Calculated properties

We ran RPBE on rescaled r²SCAN geometries on a suspended (111)-oriented film, 1.24 nm in thickness, of titanium disilicide (Fddd, orthorhombic) (a < b < c setting, 20 atomic layers, Si-terminated on both faces with the cut 0.28 Å above the next Si layer, ordered H adlayer of 4.4 atoms/nm² on the top face, 300 K, current along [10-1]) (remark: not checked against measurements) and found that its G<sub>ball</sub>/W (ΔE<sub>F</sub> = -0.2 eV) is 6.73 G₀/nm, its G<sub>ball</sub>/W (ΔE<sub>F</sub> = -0.1 eV) is 5.95 G₀/nm, its G<sub>ball</sub>/W (ΔE<sub>F</sub> = +0.1 eV) is 5.31 G₀/nm and its G<sub>ball</sub>/W (ΔE<sub>F</sub> = +0.2 eV) is 5.35 G₀/nm.